First-principles data

With HSE06 on r²SCAN geometries, we obtain for an In atom (with a share of the trapped electrons; neighbours O at 2.16, 2.25, 2.30 and 2.39 Å; nearest metal In at 3.04 Å; 5.12 Å from the defect) at an O vacancy holding one H (charge -1; as H on metal; the missing O was bonded to 1 In, 1 Ga and 1 Zn; nearest metals Ga at 1.8 Å, Zn at 2.1 Å, In at 2.3 Å, Zn at 2.9 Å and Zn at 3.2 Å) in reduced-density amorphous InGaZnO4 (ρ = 5.24 g cm⁻³) (remark: such values missed their lab check, which had only other elements; a learned potential made the glass; it may ionize in a larger cell; metals trap two of the electrons, and in HSE06 such forms are almost never as stable as charge +1) a ¹¹⁵In quadrupolar coupling constant C_Q of -212 MHz and an EFG asymmetry parameter η of 0.40.